wurtzite aluminium nitride (P6_3mc, no. 186), Tc_Al defect, charge -2, spin 2, about Cs symmetry, nucleus: Al with 4 N at 1.82 to 1.91 Å, 3.33 Å from the atom with the most spin, mean of 2 alike
functional: HSE06
²⁷Al CQ: -5.48 MHz
asymmetry parameter of the electric-field-gradient (EFG) tensor: 0.02
net spin within the atom's Voronoi cell: 0.010 electrons
local s-channel spin population (PAW-sphere projection): 0.002 electrons
Np↑ − Np↓ in the atom's PAW sphere: 0.002 electrons
integrated d spin density inside the atomic PAW sphere: 0.002 electrons

alpha-aluminum(III) oxide (R-3c, no. 167), nearest-neighbor Ga_Al–Mg_Al pair, charge +2, spin 3/2, about C1 symmetry, nucleus: Al with 6 O at 1.83 to 2.00 Å, 2.0 Å from the atom with the most spin
functional: DD-PBE0 on HSE06 geometries
²⁷Al CQ: 6.23 MHz
net spin within the atom's Voronoi cell: -0.016 electrons